| Compound | Symmetry | Case | Functional | Result |
|---|---|---|---|---|
| ZnAl | Cmmm | - | optB86b-vdW | density of states N(E) averaged over approximately E_F ± 0.2 eV 0.372 states/eV per atom; mean carrier speed at the Fermi energy 13.29 10⁵ m/s |
| trigonal Pt2 S3 Se3 Ti1 | #156 | - | LDA | density of states N(E) averaged over approximately E_F ± 0.2 eV 0.188 states/eV per atom |
| tetragonal C2 In1 La6 Zn1 | #123 | - | GGA-PBEsol | density of states N(E) averaged over approximately E_F ± 0.2 eV 1.017 states/eV per atom |
| tetragonal Fe3 Mn1 | #123 | +1% biaxial strain in the (110) plane | rSCAN | density of states N(E) averaged over approximately E_F ± 0.2 eV 0.993 states/eV per atom; mean carrier speed at the Fermi energy 3.170 10⁵ m/s; spin polarization P close to the Fermi level -43.59 %; maximum local spin moment 3.099 μ_B |